Simulation summary

Within r2SCAN on HSE06 geometries, the manganese–boron complex (MnGa–BGa) in wurtzite gallium nitride (charge 0, spin 2, about C1 symmetry, nucleus: Ga with 4 N at 1.93 to 1.96 Å, 3.28 Å from the atom with the most spin) (remark: the isotropic part lacks core polarization; in a test radical the isotropic part was over 25% off the all-electron value) is found to have an isotropic hyperfine parameter a(⁶⁹Ga) of 17.1 MHz and a ⁶⁹Ga anisotropic hyperfine parameter b (A∥ = a + 2b) of 1.05 MHz.